Simulation summary

* LiSn2BrCl4 (C2/m): hybrid DFT (HSE06) theoretical minimum direct band gap 3.42 eV, theoretical fundamental gap including spin–orbit effects 3.32 eV, theoretical minimum direct band gap with spin-orbit coupling 3.32 eV